DFT results

transition-state theory on HSE06-D3(BJ)//r2SCAN+rVV10 predicts that tricarbonyl(trimethylenemethane)ruthenium adsorbed on a full inhibitor layer of phenol (bound by phenol + OH* → C6H5O* + H2O; 4.1 per nm²) on a-SiO2 (4.1 OH/nm²) (1.45 nm² slab cell, gas phase at 10 Pa) (remark: not checked against measurements; one patch of a glass that a learned potential made; the slab has a lower form; with estimated vibrations) has a log10 θeq of the intact molecule at 250 °C, neglecting reactions of -9.2.